First-principles data

| compound | system | functional | remark | result |
|---|---|---|---|---|
| reaction AlH3(N(CH3)3)* → AlH3* + N(CH3)3* on Al/Co-terminated CoAl(110) precovered with 17.6 Co per nm² | surface cell area 0.91 nm² | optB88-vdW//rev-vdW-DF2 | the same calculation in rev-vdW-DF2 missed its lab check on clean surfaces' barriers; an adsorbed state may be short-lived; it may split as it lands; the barrier may be far too high, as the path may not begin at the reactant's lowest pose; the path may rise further; only an estimate, as no saddle converged; further bonds break past the saddle | activation barrier from the adsorbed reactant 3.28 eV |
| reaction SiH4* → SiH3* + H* on Si-terminated PtSi(011) (axes b < a < c) precovered with 3.8 CH2CHCH2 per nm² | surface cell area 1.58 nm² | optB88-vdW//rev-vdW-DF2 | the same calculation in rev-vdW-DF2 missed its lab check on clean surfaces' barriers; the barrier may be too low, as DFT didn't follow the whole path | activation barrier from the adsorbed reactant 0.70 eV; reverse activation barrier from the separately adsorbed products 1.42 eV; energy of the transition state relative to the gas-phase reactant 0.34 eV |
| dissociation of adsorbed SiBr3CH3 into adsorbed SiBr2CH3 and Br on Mo/Si-terminated tetragonal MoSi2(110) | - | rev-vdW-DF2 | this method missed its lab check; further bonds break past the saddle | activation barrier from the adsorbed reactant 0.36 eV; energy of the transition state relative to the gas-phase reactant -1.93 eV |
| reaction Ru(C6H6)(tmm)* → Ru(cyclo[CCHCHCHCHCH])(tmm)* + H* on Ru(0001) precovered with 10.1 H per nm² | 1.59 nm² cell, tmm: trimethylenemethane | rev-vdW-DF2 | this method missed its lab check on clean surfaces' barriers; the barrier may be too high, as the path starts above the reactants' lowest state; the search may have missed a lower arrangement of the layer | activation barrier from the adsorbed reactant 0.72 eV; energy of the transition state less that on the clean surface, both relative to the gas 0.27 eV |
| reaction Si3H8* → SiH3SiH2* + SiH3* on Co/Si-terminated CoSi(100) precovered with 1.9 (EtCp) per nm² | surface cell area 1.56 nm² | r2SCAN+rVV10//rev-vdW-DF2 | the same calculation in rev-vdW-DF2 missed its lab check on clean surfaces' barriers; it may split as it lands; the slab's lower magnetic state isn't used | activation barrier from the adsorbed reactant 0.52 eV |
| the reaction CHCHNH2* → CHCHNH* + H* on Al-terminated Ni2Al3(10-11) | - | RPBE//rev-vdW-DF2 | - | activation barrier from the adsorbed reactant 0.81 eV |
| surface reaction CH3OH(ads) → CH3O(ads) + H(ads) on Cp-covered Rh(211) (1.7 Cp nm⁻²) | surface cell area 1.78 nm² | r2SCAN+rVV10//rev-vdW-DF2 | the same calculation in rev-vdW-DF2 missed its lab check on clean surfaces' barriers; the search may have missed a lower arrangement of the layer; the slab's lower magnetic state isn't used | activation barrier from the adsorbed reactant 0.57 eV; reverse activation barrier from the separately adsorbed products 1.29 eV |
| reaction Cu(cyclo[CCHCHCHCH])(P(CH3)3)* → Cu(P(CH3)3)* + cyclo[CCHCHCHCH]* on Al/Cu-terminated η2-CuAl(001) (axes b < c < a) | - | RPBE//rev-vdW-DF2 | - | activation barrier from the adsorbed reactant 0.76 eV |
| the reaction SiF3CH3* → CH3* + SiF3* on Co/Si-terminated CoSi2(110) | - | optB88-vdW//rev-vdW-DF2 | the same calculation in rev-vdW-DF2 missed its lab check; DFT didn't follow the whole path | activation barrier from the adsorbed reactant 1.06 eV; energy of the transition state relative to the gas-phase reactant 0.68 eV |
| H atom transfer from adsorbed CH2CHCH to the Al-terminated NiAl(100) surface, leaving CHCHCH* | - | RPBE//rev-vdW-DF2 | - | activation barrier from the adsorbed reactant 0.88 eV |
| the reaction WO2Cl2* → WOCl2* + O* on Si-terminated tetragonal WSi2(112) precovered with 14.5 Si per nm² | 1.24 nm² cell | RPBE//rev-vdW-DF2 | the surface itself rearranges; the saddle has no imaginary mode on a rigid slab; the search may have missed a lower arrangement of the layer; the saddle is mainly another motion than the bond's breaking | activation barrier from the adsorbed reactant 0.98 eV |
| reaction RuCp2* → Ru(cyclo[CCHCHCHCH])(Cp)* + H* on Al/Ru-terminated RuAl(110) | - | rev-vdW-DF2 | this method missed its lab check | activation barrier from the adsorbed reactant 0.25 eV; energy of the transition state relative to the gas-phase reactant -0.61 eV |
| the reaction Ir(MeCp)(cod)* → Ir(cod)* + (MeCp)* on Ir(211) precovered with 7.7 NH per nm² | 1.82 nm² cell, cod: 1,5-cyclooctadiene | optB88-vdW//rev-vdW-DF2 | the same calculation in rev-vdW-DF2 missed its lab check on clean surfaces' barriers | activation barrier from the adsorbed reactant 1.13 eV |
| reaction Cu(P(CH3)3)(acac)* → Cu(CH3C(O)CHC(CH2)O)(P(CH3)3)* + H* on Al-terminated θ-CuAl2(001) precovered with 5.5 C2H5 per nm² | 1.83 nm² cell, acac: acetylacetonate | optB88-vdW//rev-vdW-DF2 | the same calculation in rev-vdW-DF2 missed its lab check on clean surfaces' barriers; the surface itself rearranges; an adsorbed state may be short-lived; it may split as it lands; the layer rearranges into a higher form than its reference, and a lower one may exist | activation barrier from the adsorbed reactant 1.63 eV |
| reaction Si3H8* → SiH3SiH2* + SiH3* on Ru/Si-terminated CsCl-type RuSi(110) precovered with 2.1 tmm per nm² | 0.97 nm² cell, tmm: trimethylenemethane | RPBE//rev-vdW-DF2 | an adsorbate has partly split; it may split as it lands; the barrier may be far too high, as the path may not begin at the reactant's lowest pose; the layer rearranges into a higher form than its reference, and a lower one may exist | activation barrier from the adsorbed reactant 1.63 eV |
| the reaction CFO* → CF* + O* on Pt(111) | - | RPBE//rev-vdW-DF2 | - | activation barrier from the adsorbed reactant 2.63 eV |
| H atom transfer from adsorbed CH3CC to the Si-terminated Mo5Si3(110) surface, leaving CH2CC* | - | optB88-vdW//rev-vdW-DF2 | the same calculation in rev-vdW-DF2 missed its lab check; the barrier may be too low, as DFT didn't follow the whole path | activation barrier from the adsorbed reactant 1.47 eV |
| reaction Sc(acac)3* → Sc(CH3C(O)CHC(CH2)O)(acac)2* + H* on Al/Sc-terminated Al3Sc(111) precovered with 10.3 Sc per nm² | 2.03 nm² cell, acac: acetylacetonate | r2SCAN+rVV10//rev-vdW-DF2 | the same calculation in rev-vdW-DF2 missed its lab check on clean surfaces' barriers; the surface itself rearranges; may include the slab's own magnetism; it may split as it lands | activation barrier from the adsorbed reactant 0.64 eV |
| HCOOH(ads) → HCOO(ads) + H(ads) on Mo(110) at an I precoverage of 5.3 nm⁻² | surface cell area 1.12 nm² | r2SCAN+rVV10//rev-vdW-DF2 | the same calculation in rev-vdW-DF2 missed its lab check on clean surfaces' barriers; the layer rearranges into a higher form than its reference, and a lower one may exist | activation barrier from the adsorbed reactant 0.38 eV; reverse activation barrier from the separately adsorbed products 1.52 eV; energy of the transition state less that on the clean surface, both relative to the gas 0.61 eV |
| CH2(ads) → CH(ads) + H(ads) on Ti5Si3(0001) with mixed Si/Ti termination | - | RPBE//rev-vdW-DF2 | the program warned about an electronic state | activation barrier from the adsorbed reactant 0.49 eV |
| reaction Ta((CH3)3CN)(N(CH3)2)2(NH2)* → Ta((CH3)3CN)(N(CH3)2)2* + NH2* on N-terminated ε-TaN(10-11) | - | RPBE//rev-vdW-DF2 | the barrier may be far too high, as the path may not begin at the reactant's lowest pose | activation barrier from the adsorbed reactant 1.12 eV |
| Al(CH3)2Cl* ⟶ Al(CH3)Cl* + CH3* on Al/Rh-terminated RhAl(110) with an Cl areal density of 5.9 atoms per nm² | surface cell area 1.01 nm² | rev-vdW-DF2 | this method missed its lab check on clean surfaces' barriers; the layer rearranges into a higher form than its reference, and a lower one may exist; an adsorbed state may be short-lived; the barrier may be too high, as the path starts above the reactants' lowest state | activation barrier from the adsorbed reactant 0.38 eV |
| surface reaction SiH3CH3* → SiH2CH3* + H* over NiSi(111) (Ni/Si termination) at an iPr-dad coverage of 0.6 per nm² | 1.54 nm² cell, iPr-dad: 1,4-diisopropyl-1,4-diazabutadiene | optB88-vdW//rev-vdW-DF2 | the same calculation in rev-vdW-DF2 missed its lab check on clean surfaces' barriers; an adsorbed state may be short-lived; the saddle is mainly another motion than the bond's breaking | activation barrier from the adsorbed reactant 0.28 eV |
| SiBr2(CH3)2(a) → SiBr2CH3(a) + CH3(a) on the tungsten (110) surface | - | RPBE//rev-vdW-DF2 | the path may rise further; only an estimate, as no saddle converged; further bonds break past the saddle; the reactant is unbound in this method, so this means little | activation barrier from the adsorbed reactant 0.73 eV |
| the reaction Hf(HN(CH3)2)(N(CH3)2)2CpN* → Hf(N(CH3)2)2CpN* + HN(CH3)2* on Hf/N-terminated HfN(100) | - | optB88-vdW//rev-vdW-DF2 | the same calculation in rev-vdW-DF2 missed its lab check; the barrier may be far too high, as the path may not begin at the reactant's lowest pose | activation barrier from the adsorbed reactant 1.02 eV |
| SiH3N(CH3)2* → SiH2N(CH3)2* + H* on Cl-precovered, Si-terminated Mo3Si(110) (8.9 Cl/nm²) | surface cell area 1.35 nm² | RPBE//rev-vdW-DF2 | the layer rearranges into a higher form than its reference, and a lower one may exist; the reactant is unbound in this method, so this means little | activation barrier from the adsorbed reactant 2.87 eV |
| SiClF3(ads) → SiF3(ads) + Cl(ads) on clean Si-terminated ZrSi2(021), axes c < a < b | - | RPBE//rev-vdW-DF2 | DFT didn't follow the whole path; the reactant is unbound in this method, so this means little | activation barrier from the adsorbed reactant 1.12 eV |
| surface reaction CH3N(CH3)CH2CH(O)N(CH3)CH3_ads → CH3N(CH3)CH2CHN(CH3)CH3_ads + O_ads on single-crystal Co(0001) | - | optB88-vdW//rev-vdW-DF2 | the same calculation in rev-vdW-DF2 missed its lab check | activation barrier from the adsorbed reactant 0.57 eV |
| surface reaction OCFO_ads → CFO_ads + O_ads on single-crystal Cu(111) | - | optB88-vdW//rev-vdW-DF2 | the same calculation in rev-vdW-DF2 missed its lab check | activation barrier from the adsorbed reactant 1.95 eV |
| the reaction SiHCl3* → SiHCl2* + Cl* on Si-terminated TaSi2(10-12) precovered with 7.9 CH3O per nm² | 1.53 nm² cell | RPBE//rev-vdW-DF2 | the surface itself rearranges; the layer rearranges into a lower form than its reference; an adsorbed state may be short-lived; the layer has a lower arrangement that the search missed; counts from the reactant's rearranged layer; the top may be too high, as its layer is in a higher form than the reactant's; the search may have missed a lower arrangement of the layer; may include a further rebuilding of the surface; the barrier may be too low, as DFT didn't follow the whole path; the reactant is unbound in this method, so this means little; the top lies below the separated reactants or products | activation barrier from the adsorbed reactant 1.21 eV |
| the reaction Ti(N(CH3)2)2Cl2* → Ti(N(CH3)2)2Cl* + Cl* on Al-terminated γ-TiAl(110) precovered with 3.7 CH3CH(CH2)CH3 per nm² | 1.37 nm² cell | rev-vdW-DF2 | this method missed its lab check on clean surfaces' barriers; the surface itself rearranges; the layer rearranges into a higher form than its reference, and a lower one may exist; may include a further rebuilding of the surface; getting through the layer probably has a higher barrier | activation barrier from the adsorbed reactant 1.82 eV; energy of the transition state relative to the gas-phase reactant 1.28 eV |